First-principles data

- initially clean Ru(0001) with 5.3 O atoms added per nm², recoil ejection of O from the surface, kick along the outward normal to the O atom, which has 3 O-Ru bonds to the surface and is outermost, 0.76 nm² cell at 0 K: r²SCAN pre-kick mean O-Ru bond length to the surface 2.01 angstrom, q(O) of the kicked atom (Bader partitioning, before recoil) -0.80 e, average net atomic charge (Bader) per Ru atom bonded to it before the recoil is applied 0.37 e